Calculated properties

* the reaction Al(CH3)Cl* → Al(CH3)* + Cl* on Mo(111): RPBE//rev-vdW-DF2 activation barrier from the adsorbed reactant 0.17 eV
* dissociation of adsorbed cyclo[C(CH2CH3)CH2CH2CH2CHCH] into cyclo[C(CH2CH3)CH2CH2CHCHCH]* and H* on Ru(10-11): RPBE//rev-vdW-DF2 activation barrier from the adsorbed reactant 0.24 eV
* the reaction CpH* → (Cp)* + H* on Rh(111): r2SCAN+rVV10//rev-vdW-DF2 (remark: the same calculation in rev-vdW-DF2 missed its lab check; the slab's lower magnetic state isn't used) activation barrier from the adsorbed reactant 0.23 eV, energy of the transition state relative to the gas-phase reactant -2.43 eV